Computed values

La3Mg3Al8 (Immm, No. 71); DFT (r2SCAN); unscreened plasma frequency: 2.83 eV; r.m.s. Fermi speed: 4.08 ×10⁵ m/s; ρ0λ product: 27.3 ×10⁻¹⁶ Ω m²; ħω_p,min: 2.11 eV; highest plasma frequency ωp in any direction: 3.26 eV; ρλ product along the best axis: 20.3 ×10⁻¹⁶ Ω m²
AsSeBr (P2_1/m, No. 11); r2SCAN+rVV10; effective mass of electrons in the layer plane: 0.36 m₀; electron density-of-states effective mass: 0.82 m₀; effective conduction band density of states (300 K): 1.9e+19 cm^-3; energy difference between the first and second conduction bands: 0.57 eV; mh: 1.2 m₀; in-plane mh*: 1.0 m₀
ZrBeCd (Cmcm); DFT (r2SCAN); abs(CQ) for Be: 0.218 MHz; frequency of the uppermost Be NQR line: 0.118 MHz; EFG Vzz (Cd): -9.67 ×10²¹ V/m²; η of the EFG at Cd: 0.35
In2Ir2O7 (Fd-3m); DFT (r2SCAN); avg. spin mag. moment per Ir (own + induced): 0.99 μ_B
La2SiP4 (P2_1/m, No. 11); DFT (r2SCAN); real part of the dielectric function at 633 nm: 10; imaginary part of the relative permittivity at 633 nm: 4.5
CsCl-type ScMg; DFT (r2SCAN); optical absorption per unit volume of a small spherical particle in water between 400 and 700 nm: 24 μm²/μm³; optical absorption per unit volume of a small spherical particle in water between 700 and 1350 nm: 7.1 μm²/μm³
K3NaTe2 (Ibam, No. 72); r2SCAN+rVV10; ⟨q_Bader⟩(K): 0.77 e; ⟨q_Bader⟩(Na): 0.81 e; ⟨q_Bader⟩(Te): -1.56 e
Pt5GaSi (P4/mmm, No. 123); DFT (r2SCAN); number of 5d electrons per platinum atom in filled states: 9.0; occupied Pt 5d band center relative to the Fermi level: -3.33 eV; number of 4s electrons per gallium atom in filled states: 1.2; occupied Ga 4s band center relative to the Fermi level: -7.06 eV; number of 4p electrons per gallium atom in filled states: 2.1; occupied Ga 4p band center relative to the Fermi level: -4.64 eV
TlLaO (P4/nmm, No. 129); DFT (r2SCAN); mean imaginary part of the interband dielectric function from 800 to 2500 nm: 11
La2NiAu (Pmn2_1, No. 31); DFT (r2SCAN); mean Bader atomic volume of lanthanum: 24.1 Å^3; mean Bader atomic volume of nickel: 23.3 Å^3; mean Bader atomic volume of gold: 29.9 Å^3
CaAlGeF (P4/nmm, No. 129); DFT (r2SCAN); number of 2p electrons per fluorine atom in filled states: 5.8; occupied F 2p band centre relative to the VBM: -7.17 eV
KAg2SbSe4 (I-42m, No. 121); r2SCAN+rVV10; energy above the ground-state hull: 31 meV atom⁻¹; E_coh per atom: 3.04 eV/atom; mass per unit volume: 5.16 g cm⁻³; SOC-corrected formation energy: -0.425 eV/atom
Cs2KTlAs2 (Ibam, No. 72); r2SCAN+rVV10; mean atomic volume: 36.7 Å3/atom
TaRh9Sn2 (P4/mmm, No. 123); DFT (r2SCAN); free-carrier plasma energy without interband screening: 4.23 eV; minimum unscreened plasma energy over polarizations: 3.28 eV; energy of the lowest plasmon mode: 23.37 eV; solar absorptance αs (opaque): 36 %; visible light transmittance of a 10 nm film: 13 %; spectral width of the hyperbolic regime: 0.00 eV
Ta6V5Ru (Immm, No. 71); DFT (r2SCAN); shear elastic modulus: 69.5 GPa; elastic modulus (E): 185 GPa; Poisson coefficient: 0.33; mass per unit volume: 12.6 g cm⁻³; bulk modulus −V(∂P/∂V): 185 GPa; universal elastic anisotropy index: 0.03
YCu3Au2 (P6/mmm, No. 191); DFT (r2SCAN); electronic density of states N(EF) with SO coupling: 0.39 per eV per atom